the gas-phase dissociative ionization e⁻ + CoCp(py) → Co(py)⁺ + Cp + 2 e⁻ (py: pyridine) was studied in B2GP-PLYP-D3(BJ)//ωB97X-D3(BJ) (remark: not checked against measurements), where its minimum energy thermochemically required for the reaction at 0 K equals 9.16 eV.
Mg substituting for Al at the Σ3 (111)[1-10] symmetric tilt grain boundary in CsCl-type RuAl (1.62 solute atoms per nm²) was studied in PBEsol + Landauer transport (remark: the same calculation in r2SCAN missed its lab check on pure metals' clean boundaries; may not be converged), where its excess specific resistance relative to the clean boundary equals -0.13 fΩ m², its area-specific resistance equals 1.37 fΩ m², its mean electron reflectance equals 65.5 % and its Landauer conductance per unit area equals 0.4783 ×10¹⁵ S/m².
Within DD-PBE0 on HSE06 geometries, Al on Si's site next to Ti on Si's site in beta-Si3N4 (space group P63/m) (charge 0, spin 1/2, about C1 symmetry, nucleus: Ti with 4 N at 1.83 to 1.89 Å, part of the defect, 4.48 Å from the atom with the most spin) (remark: transition-metal guests' couplings missed their lab check) is found to have a ⁴⁷Ti isotropic hyperfine coupling constant of 0.02 MHz and a ⁴⁷Ti anisotropic hyperfine coupling b (A∥ = a + 2b) of -0.04 MHz.
The Hf-vacancy pair (HfLa–VLa) in hexagonal La2O3 (charge -1, spin 1/2, about C1 symmetry, nucleus: La with 7 O at 2.36 to 2.86 Å, 2.86 Å from the atom with the most spin) was studied in hybrid DFT (HSE06) (remark: this charge is never the stable one; not fully relaxed; the isotropic part lacks core polarization), where its principal ¹³⁹La hyperfine coupling of smallest magnitude equals -20.4 MHz, its middle eigenvalue of the ¹³⁹La hyperfine interaction tensor (ordered by absolute value) equals -22.1 MHz and its principal ¹³⁹La hyperfine coupling of largest magnitude equals -26.5 MHz.
An O atom (neighbours Zn at 1.86 Å (which has 3 O), Ga at 1.93 Å (4 O), Ga at 1.98 Å (5 O); 3.73 Å from the defect) at an O vacancy (charge +2; the missing O was bonded to 2 In and 1 Zn; nearest metals In at 2.5 Å, Zn at 2.6 Å, In at 2.7 Å, Ga at 3.3 Å and Ga at 3.6 Å) in reduced-density amorphous InGaZnO4 (ρ = 4.75 g cm⁻³) was studied in LAK with a full core hole on r2SCAN geometries (remark: such values missed their lab check; a learned potential made the glass; the structure isn't a minimum in HSE06; includes a lasting rearrangement of the glass), where its chemical shift of the O K absorption edge onset vs. the same atom with the defect absent equals 0.86 eV and its O K-edge absorption centroid shift relative to the same atom without the defect equals 0.04 eV.
Within HISS + transition-state theory with r2SCAN prefactors, interstitial H in non-crystalline Sn-Zn oxide of metal ratio Sn:Zn = 1:2 (remark: a learned potential made the glass; the activation energy is too high, to judge by measurements on In-Ga-Zn oxides) is found to have a sample-to-sample standard deviation of the diffusion activation energy, charge +1, 100–400 °C of 0.24 eV.
Within RPBE, W diffusion along the Σ3 (112)[1-10] symmetric tilt grain boundary in fcc Rh (remark: the same calculation in r2SCAN missed its lab check) is found to have a ΔE_sub of W relative to the most stable W state there of 0.00 eV, an energy of substitutional W paired with an Rh-site vacancy, relative to the lowest-energy W state there of 1.35 eV and a relative energy of the W interstitial or interstitialcy, referenced to the most stable W state there of 2.51 eV.
Within DFT (PBEsol), vanadium impurity at the (10-12)[1-210] symmetric tilt boundary in hexagonal close-packed ruthenium (one solute atom per 0.69 nm²) (remark: only its sign in r2SCAN was checked against measurements) is found to have a Rice-Wang embrittlement energy per solute atom, signed negative for embrittlers and positive for cohesion enhancers, solute not redistributed after cleavage of 0.29 eV.
Within ωB97M-V//r2SCAN+rVV10, the reaction La(Me2amd)2* + Cl* + H(Me2amd)(g) → La(Me2amd)3* + HCl(g) (Me2amd = N,N'-dimethylacetamidinate) at a top La atom (originally bonded to 8 Cl) on (10-10) LaCl3 surface (1.96 nm² cell) (remark: not checked against measurements; a state may be metastable) is found to have a ligand uptake energy (negative = exothermic) of 1.34 eV.
Within r2SCAN on HSE06 geometries, the Hf-Zr pair (HfAl–ZrAl) in sapphire (Al2O3) (charge -1, spin 1/2, about C1 symmetry, nucleus: Zr with 6 O at 2.08 to 2.23 Å, part of the defect and with the most spin) (remark: hardly checked against measurements for such a metal; much of the isotropic part may be the PAW potential's error; the isotropic part is numerically unsure by about 3 MHz; the orbital term is left out, and may be large; the isotropic part lacks core polarization; in a test radical the isotropic part was over 25% off the all-electron value) is found to have an a_iso(⁹¹Zr) of 7.86 MHz.
The Ca-F pair (Ca_Hf–F_i) in baddeleyite-type HfO2 (net spin 1 μB at charge -2 and 0 μB at charge -3, in a metastable form at charge -2) was studied in DFT (r2SCAN) (remark: one charge is never the lowest (negative U); from an extrapolated curve; such barriers missed their lab check, and real ones can be far lower), where its Marcus-theory energy barrier to electron capture, initial charge -2 equals 0.67 eV.
Within r2SCAN on r2SCAN+rVV10 geometries, a free-standing (100) film of 8 cation layers cut from anatase (I41/amd) TiO2 (2×1 cell, with 2 × (3 O replaced by 2 N) on each face per 72 Å² cell) (remark: not checked against measurements; these methods wrongly put other TiO2 phases below rutile) is found to have an excess energy over bulk rutile (P42/mnm) and free NH3 and H2O at 0 K of 783.2 meV per cation and a total energy of the uncleaved crystal relative to that of bulk rutile (space group P42/mnm) of -42.5 meV per cation.
solid Y2(OtBu)2(C5H5)4 (molecular crystal, space group P21/c, 2 formula units per primitive cell, hypothetical packing copied from the Er analogue) was studied in rev-vdW-DF2, where its average length of the Y–O bonds equals 2.272 Å, its average length of the Y–C bonds equals 2.689 Å, its mean bridged Y–Y separation equals 3.507 Å, its closest intermolecular C···H contact equals 2.68 Å, its intermolecular d_min(C···C) equals 3.29 Å and its intermolecular d_min(H···H) equals 2.22 Å.
Within LAK on r2SCAN geometries, an O atom (bonded to 2 Ga and 1 Zn; to 2 Ga without the defect; 3.54 Å from the defect) at interstitial H (charge -1; as H on metal; nearest metals Ga at 1.6 Å, Zn at 2.1 Å, Ga at 2.3 Å, Ga at 2.9 Å and Ga at 3.1 Å) in amorphous Ga-Zn oxide (Ga:Zn = 2:1) (remark: such values missed their lab check; a learned potential made the glass; usually not the lowest form at this charge; includes a lasting rearrangement of the glass) is found to have a C_Q (e²qQ/h) of ¹⁷O of 3.42 MHz.
Within DFT (r2SCAN), bulk AlAs (F-43m) in which Sn substitutes for 6.25% of the Al (N_Sn = 1.4×10²¹ cm⁻³) (periodic array of neutral dopants, at the undoped r2SCAN lattice, no spin-orbit coupling) (remark: not checked against measurements) is found to have a Fermi energy referenced to the CBM (RBA, dopant-free host, same electron density) of 0.485 eV and a N(EF) of the undoped host with rigid bands filled to the same electron concentration of 5.2e+21 per eV per cm³.
Within rev-vdW-DF2//r2SCAN+rVV10, the removal of one surface atom as NbO(g) on initially clean NbN(100) with 2.6 nm⁻² N exchanged for O (0.78 nm² cell) (remark: not checked against measurements; a rebuilt layer, which a real surface needn't reach; an upper bound) is found to have a lowest removal energy found among the sites, with any ligands supplied by the surface of 7.00 eV.
gaseous Hf(OMe)4(thf) (name: tetramethoxo(tetrahydrofuran)hafnium) was studied in binary-encounter-Bethe (BEB) theory on G0W0 levels//ωB97X-D3(BJ) (remark: not checked against measurements), where its Maxwellian-averaged ionization rate coefficient at an electron temperature of 2 eV equals 8.6e-16 m³/s, its Maxwellian-averaged ionization rate coefficient at an electron temperature of 3 eV equals 7e-15 m³/s, its Maxwellian-averaged ionization rate coefficient at an electron temperature of 5 eV equals 4.7e-14 m³/s and its Maxwellian-averaged ionization rate coefficient at an electron temperature of 10 eV equals 2.5e-13 m³/s.
Within optB86b-vdW on r2SCAN geometries, vacancy-assisted Cd migration in cubic IrAl intermetallic (space group Pm-3m) (on Al's site, paired with a vacancy of Al) (remark: not checked against measurements; activation energies built on it missed their lab check) is found to have a migration energy for three-dimensional diffusion of 2.14 eV and a highest saddle-point energy for solute jumps, relative to the most stable solute–vacancy pair of 2.14 eV.
Within r2SCAN molecular dynamics, a knocked-on antimony atom in Sb2Te3 (tetradymite structure, bonded to 6 Te, 140-atom cell at 0 K, at r2SCAN+rVV10's lattice, kicked along [-1 0.13 0.87 0.07], 18° from pointing at a bonded neighbour, on a line that passes 0.9 Å from the Te atom 2.8 Å ahead) is found to have a maximum PKA displacement at a recoil energy of 24.8 eV of 3.73 Å, a maximum PKA displacement at a recoil energy of 29.7 eV of 4.02 Å, a maximum PKA displacement at a recoil energy of 32.6 eV of 4.36 Å and a maximum PKA displacement at a recoil energy of 35.7 eV of 4.97 Å.
Within hybrid DFT (HSE06), C on B's site next to S on N's site in BN (space group F-43m) (charge +1, spin 1/2, about C3v symmetry, nucleus: B with 4 N at 1.55 to 1.61 Å, 2.6 Å from the atom with the most spin, mean of 6 alike) (remark: in a test radical the isotropic part was over 25% off the all-electron value) is found to have an isotropic component of the boron-11 hyperfine interaction of 3.15 MHz and a dipolar hyperfine coupling T of ¹¹B (A∥ = a_iso + 2T) of 1.05 MHz.
Within ωB97M-V//r2SCAN+rVV10, the reaction Hf* + 4 F* + NMe3(g) → Hf vacancy + HfF4(NMe3)(g) at a top Hf atom (originally bonded to 6 F; already out on the surface, 6.3 Å from its lattice site) on m-HfO2(-111) fluorinated to 18.3 F per nm² (in a rebuilt form of the surface, 1.31 nm² cell) (remark: not checked against measurements; the surface has many rebuilt forms, and lower ones may exist; the surface is metastable, as it has a lower form) is found to have an overall reaction energy per atom removed of 1.30 eV.
the aqueous oxidation of the Si-Si bond of SiH(NH2)2-SiH3 (a cluster model of silicon-rich nitride) by H2O2 (3 further explicit waters, etchant at 1 mol/L, multistep oxidation) was studied in ωB97M-V/SMD//B3LYP-D4 (remark: this method missed its lab check; rough, as its top isn't a saddle), where its gas-phase electronic contribution to the activation free energy at 25 °C equals -10.4 kJ/mol, its implicit-solvent correction to the activation free energy at 25 °C equals 16.2 kJ/mol, its zero-point correction to the Gibbs free energy barrier at 25 °C equals 5.2 kJ/mol, its thermal enthalpy correction to ΔG‡ (excluding ZPE) at 25 °C equals -0.5 kJ/mol and its entropic contribution (−TΔS‡) to the Gibbs free energy of activation at 25 °C equals 49.0 kJ/mol.
an extra Rh atom in amorphous SiOₓ with x = 1.5 (mean over cells' lowest sites) was studied in DFT (r2SCAN) (remark: not checked against measurements; the glass is a bond-switching model), where its donor level (+1/0) above Ev equals 1.22 eV and its acceptor level (0/−1) above Ev equals 1.63 eV.
A Ga atom (bonded to 4 O and 1 H; to 6 O without the defect; 2.14 Å from the defect) at an O vacancy holding two H (charge 0; as two H on metals; the missing O was bonded to 1 In and 2 Ga; nearest metals Ga at 2.0 Å, Ga at 2.2 Å, In at 2.7 Å, In at 3.4 Å and In at 3.6 Å) in non-crystalline In–Ga–Zn oxide with [In]:[Ga]:[Zn] = 3:1:1 was studied in HSE06 on r2SCAN geometries (remark: such values missed their lab check; a learned potential made the glass), where its NQCC C_Q for Ga-71 equals 31.7 MHz.
gaseous CdF2 (name: cadmium difluoride) was studied in binary-encounter-Bethe (BEB) theory on Hartree-Fock orbitals with an ωB97M-V threshold (remark: this method missed its lab check), where its maximum total electron-impact ionization cross section equals 6.05 Å².
Within RPBE, Cu diffusion along the Σ7 (321)[-111] symmetric tilt grain boundary in fcc Ir (remark: the same calculation in r2SCAN missed its lab check) is found to have a segregation energy relative to the most stable site in bulk Ir (negative = favourable) of -0.15 eV.
Within r2SCAN on PBEsol geometries, O atoms dispersed at random in the lattice interstices of trigonal Ni2Al3 intermetallic (space group P-3m1) (12.0 per 100 lattice sites, begun near sites of Ni, with those atoms pushed between the sites instead) (remark: not fully relaxed) is found to have a N(EF) of 0.30 states/(eV atom).
An N atom (in C4H10N; bonded to 2 C, and to 2 Mo of the surface) of reacted Hf(NEt2)4 (split into C12H30HfN3 (on O) and C4H10N (on Mo)) on (110) surface of molybdenum with a 2×1 superstructure of oxygen in threefold hollows at half-monolayer coverage (coverage 0.55 per nm²) was studied in r2SCAN+rVV10 (remark: other products may be lower), where its minimum bond distance r_min(N–C) equals 1.49 Å, its distance from N to its farthest bonded C neighbor equals 1.50 Å, its shortest N–Mo bond length to the surface equals 2.15 Å, its d_max(N–Mo) to the surface equals 2.26 Å and its height above the topmost non-hydrogen atom of the adsorbate-free surface equals 0.8 Å.
Within DFT (r2SCAN), polar Pca2₁ ZrO2 with cation-site Sc and anion-site Cl fractions of 3.12% and 1.56% respectively (stress-free, one quasi-random Zr31ScO63Cl cell, uniform polarization reversal with the polar and spacer layers swapping roles) (remark: the same calculation in r2SCAN+rVV10 missed its lab check; another path to the same state is lower; real films switch at far lower fields) is found to have an intrinsic switching field from the maximum slope of the energy path, forward of 11.1 MV/cm and an intrinsic coercive field for backward switching, from the steepest slope of the energy path of 8.2 MV/cm.
A Si atom (bonded to 1 F at 1.58 Å and 3 O at 1.60 to 1.63 Å; bonded to the added F; 1.9 Å into the amorphous SiO2 from the interface) at a regular Si-Si bond with added 2 F (charge 0; 1.1 Å into the amorphous SiO2 from the interface) in a stack of (001)Si/SiO2 structure was studied in HSE06 ΔSCF (remark: atoms' shifts narrowly missed their lab check; one small model of the interface; atoms move off their sites; the frozen core made Si's shifts 12% too large in test molecules), where its XPS binding-energy shift of Si 2p from the same atom's defect-free value equals 1.36 eV.
Within DFT (r2SCAN), an extra Rh atom in amorphous Y2Si2O7 (charge +1, mean over cells' lowest sites) (remark: a learned potential made the glass) is found to have an atoms-in-molecules (AIM) charge on Rh of 0.52 e and a M_tot of 0.0 μ_B.
The B-F pair (BSi–FO) in hafnon (HfSiO4) (charge +1, spin 1/2, about Cs symmetry, nucleus: F with 2 Hf at 2.10 to 2.23 Å, 1 B at 2.23 Å and 1 O at 2.39 Å, part of the defect, 2.42 Å from the atom with the most spin) was studied in r2SCAN on HSE06 geometries, where its local spin population from Voronoi analysis equals -0.001 electrons.